Computed values

crystal; case; theory; remark; Hf 4f7/2 BE (vs. E_vac of the adsorbate-free surface, one-point calibration to experiment) [eV]
amorphous HfO2 with 6.7 OH per nm²; "surface Hf atom (bonded to 6 O, and to Cl of the adsorbate; 1.3 Å below the adsorbate-free surface's top heavy atom) beside reacted GeCl4 (split into Cl3Ge (on O) and Cl (on Hf)), coverage 0.84 per nm²"; r2SCAN ΔSCF on r2SCAN+rVV10 geometries; "its lab check passed, but had no case like this; one small patch, and a learned potential made the glass; its calibration, in a metal, may not carry over; other products may be lower; less sure for a transition metal in a compound"; 21.42